Calculated properties

Crystal  Space group  Functional  Result
orthorhombic La2Cu5Si3  Ibam  DFT (r2SCAN)  DOS at the Fermi level 0.51 per eV per atom
tetragonal YAu2Ga2  I4/mmm  DFT (r2SCAN)  shear modulus 21.5 GPa; elastic modulus (E) 60.6 GPa; Poisson's ratio (μ) 0.41; density 10.5 g/cm^3; modulus of hydrostatic compression 106 GPa; universal anisotropy factor AU 4.2